r2SCAN+D3(BJ) run on Ca4Si2SeS7 (Pm) finished: mean electronic relative permittivity = 4.736, long-wavelength refractive index (mean over directions) = 2.176
AK13 run on Ca2MgO3 (P-3m1) finished: mean electronic relative permittivity = 3.278, long-wavelength refractive index (mean over directions) = 1.810, birefringence (extraordinary less ordinary index) = -0.001
DFT (PBEsol) run on TlPF6 (R-3m), +1.6% biaxial strain in the (0001) plane finished: mean electronic relative permittivity = 2.233, long-wavelength refractive index (mean over directions) = 1.494, birefringence (extraordinary less ordinary index) = 0.049, lowest optical phonon at the zone centre (negative if imaginary) = 25.25 cm⁻¹
DFT (PBEsol) run on Be3HgTe4 (P-43m), +1.5% biaxial strain in the (110) plane (remark: doubtful) finished: mean electronic relative permittivity = 9.329, long-wavelength refractive index (mean over directions) = 3.054
DFT (PBEsol) run on Ag4TiGeS6 (P1) (remark: doubtful) finished: mean electronic relative permittivity = 9.651, long-wavelength refractive index (mean over directions) = 3.107
DFT (PBEsol) run on Li2BiSbS4 (P2/m) (remark: doubtful) finished: mean electronic relative permittivity = 10.75, long-wavelength refractive index (mean over directions) = 3.279
r2SCAN meta-GGA run on Rb2Li2Cd2SeS3 (C2) finished: mean electronic relative permittivity = 4.214, long-wavelength refractive index (mean over directions) = 2.053
DFT (PBEsol) run on CdZn3SeTeS2 (Amm2) (remark: doubtful) finished: mean electronic relative permittivity = 7.368, long-wavelength refractive index (mean over directions) = 2.714